optB88-vdW//r2SCAN+rVV10 gives the reaction Ru(EtCp)(dmpd) → Ru(EtCp)* + dmpd* (Ru(EtCp)(dmpd) = (2,4-dimethylpentadienyl)(ethylcyclopentadienyl)ruthenium) at a full inhibitor layer of butylphosphonic acid (bound by BuPO3H2 → PC4H10O3* + ½ H2; 5.6 per nm²), less one molecule per cell, on clean (100)-oriented TiN surface (1.78 nm² cell) (remark: not checked against measurements; a surface atom is drawn up, over an unknown barrier; from a constrained structure, not a true saddle; its electronic state is in doubt) an ETS relative to the separated reactants of 7.05 eV, an activation barrier relative to the adsorbed state of 7.97 eV and a shift of the transition-state energy by the inhibitor, inhibited less uninhibited surface, each at its best site of 7.06 eV.

DFT (r2SCAN) gives wurtzite-type AlN with gadolinium substituted on 33.3% of the cation sites ((0001) film at +2% biaxial strain, one quasi-random Al32Gd16N48 cell, uniform polarization reversal through the layered hexagonal structure) (remark: not checked against measurements) a ΔEsw (switching barrier) of 278.4 meV per formula unit and an energy of the switched state relative to the initial state, with the dopant sites unchanged of 1.3 meV per formula unit.

transition-state theory on optB88-vdW//r2SCAN+rVV10 predicts that the reaction O-H* + HfCl4 → O-HfCl3* + HCl at a full inhibitor layer of acetic acid (bound by AcOH + OH* → C2H3O2* + H2O; 3.4 per nm²) on a-WO₃ surface (4.1 OH nm⁻²) representing the native oxide of tungsten (1.46 nm² cell, gas at 10 Pa) (remark: not checked against measurements; from a constrained structure, not a true saddle; one patch of a glass that a learned potential made; with estimated vibrations) has a log10 of the net rate per site in s⁻¹ at 150 °C, ignoring competing reactions of -5.4, a log10 of the net rate per site in s⁻¹ at 250 °C, ignoring competing reactions of -2.8 and a log10 of the net rate per site in s⁻¹ at 350 °C, ignoring competing reactions of -2.4.

r2SCAN ΔSCF on r2SCAN+rVV10 geometries gives a C atom (bonded to 3 H and C; one of 2 alike) of intact adsorbed acetylacetone (enol) on amorphous HfO2 with 6.7 OH per nm² (coverage 0.84 per nm²) (remark: its lab check passed, but had no case like this; one small patch, and a learned potential made the glass) a C 1s binding energy (referenced to the vacuum level of the adsorbate-free surface, calibrated to one measured line) of 289.95 eV.

harmonic transition-state theory on r2SCAN+rVV10//rev-vdW-DF2 predicts that SiH₃N(CH₃)₂* → N(CH₃)₂* + SiH₃* on the Si-terminated C49-TiSi₂(021) surface (a < c < b) (remark: the same calculation in rev-vdW-DF2 missed its lab check on barriers; the surface itself rearranges; the barrier may be too low, as DFT didn't follow the whole path) has a log10(k1/s⁻¹), forward step, T = 200 °C of 7.5, a log10(k1/s⁻¹), forward step, T = 300 °C of 8.6, a log10(k1/s⁻¹), forward step, T = 400 °C of 9.3, a log10(k_rev/s⁻¹) at 300 °C, per site at unit coverages of 1.9 and a log₁₀ of the surface reaction probability per collision from the gas phase at 300 °C of 0.0.

DFT (r2SCAN) predicts that a Zn atom (bonded to 5 O; 3.75 Å from the defect) at an O vacancy (charge 0; the missing O was bonded to 3 Ga; nearest metals Ga at 1.6 Å, Ga at 1.7 Å, Ga at 2.4 Å, Ga at 2.8 Å and Zn at 3.1 Å) in a-GaZnO (Ga:Zn = 2:1) (remark: such values missed their lab check; a learned potential made the glass; includes a lasting rearrangement of the glass) has an electric quadrupole interaction constant C_Q(⁶⁷Zn) of 28.9 MHz and a ηQ of 0.24.

RPBE on rescaled rev-vdW-DF2 geometries predicts that subsurface interstitial B under the ferromagnetic Co(0001) surface (2.1 B atoms/nm², most stable site 2.15 to 4.3 Å deep) (remark: the same calculation in rev-vdW-DF2 missed its lab check on pure metals) has an absorption energy of B relative to BH₃(g) − 3/2 H₂(g) (negative = exothermic) of -0.16 eV and a ΔE relative to on-surface B of -0.06 eV.

DFT (PBEsol) predicts that O migration by the vacancy mechanism in rock-salt ZrN in Fm-3m (path: the lowest for long-range travel, on N's site, paired with a vacancy of N) (remark: a rival form or path lies close; not checked against measurements) has an activation volume for migration (positive when the barrier increases with pressure) of 7.1 Å3, a lowest slope of migration energy vs. tensile biaxial strain in the (001) plane among hop orientations of -293 meV/%, a rate of change of the diffusion barrier with equibiaxial tensile strain in the (001) plane, highest value over orientations of -140 meV/%, a min. dE_m/dε over orientations (uniaxial stress ∥ [100], tensile ε > 0) of -124 meV/% and a (∂Em/∂ε)_max over orientations, uniaxial stress along [100], tension positive of 4 meV/%.

rev-vdW-DF2 gives H₂* on Mo(321) (remark: this method missed its lab check) a binding energy to the surface (negative if bound) of -0.44 eV.

CCSD(T)//ωB97X-D3(BJ) gives the gas-phase dissociation TiCpF → TiF + Cp (remark: not checked against measurements) a D_0 of 4.70 eV.

PBE0-D3(BJ)//ωB97X-D3(BJ) predicts that the gas-phase dissociative ionization e⁻ + Me2O → OCH3⁺ (rearranged) + CH3 + 2 e⁻ (parent molecule: dimethyl ether) has a thermochemical threshold at 0 K of 10.72 eV.

DFT (r2SCAN) predicts that an O atom (bonded to 1 In, 1 Ga and 1 Zn; 3.68 Å from the defect) at an O vacancy (charge +2; the missing O was bonded to 2 In and 2 Zn; nearest metals Zn at 2.3 Å, In at 2.5 Å, Zn at 2.6 Å, In at 3.1 Å and In at 3.3 Å) in a-InGaZnO (In:Ga:Zn = 4:2:3) (remark: such values missed their lab check; a learned potential made the glass) has a C_Q(¹⁷O) of 4.90 MHz and a ηQ of 0.80.

ωB97M-V//ωB97X-D3(BJ) gives gaseous Mg(SMe)2 (name: bis(methanethiolato)magnesium) (remark: not checked against measurements) an IE_v of 8.78 eV, an IE_ad of 8.50 eV, a vertical electron affinity EA_v of 0.06 eV, an adiabatic electron affinity of 0.78 eV and an anion vertical electron detachment energy (VEDE) of 1.43 eV.

optB88-vdW on rev-vdW-DF2 geometries predicts that an ordered monolayer of the thiol C12H26S (R-SH → RS* + ½ H2, R = dodecyl) on Au(111) (clean surface) (4.58 molecules per nm², 1 per cell) (remark: not checked against measurements; without the metal adatoms that real thiolates bind; without the herringbone reconstruction) has a grafting energy per molecule from the vapour onto the ungrafted surface (favourable when negative) of -1.89 eV.

hybrid DFT (HSE06) gives H interstitial in 5:1:6 (In:Ga:Zn) amorphous In-Ga-Zn oxide (162-atom sample no. 1, Fermi level at the conduction band minimum, against ½H2) (remark: a learned potential made the glass; not checked against measurements; the trap may ionise in a larger cell; includes a lasting rearrangement of the glass) a formation energy at the energetically preferred site for a hydroxyl beside a pair of trapped electrons, net charge -1 of 0.49 eV.

HSE06 ΔSCF on r2SCAN geometries gives the hafnium-hydrogen pair (Hf_Al–Hᵢ) in α-aluminum(III) oxide in R3̄c (charge 0, atom: Hf with 1 H at 1.73 Å and 6 O at 2.01 to 2.18 Å, part of the defect) (remark: such values missed their lab check, which had only other elements; the frozen core may make Hf's shifts 10 to 20% too large) a Hf 4f core-level shift with respect to Hf_Al in the +1 charge state of -1.62 eV.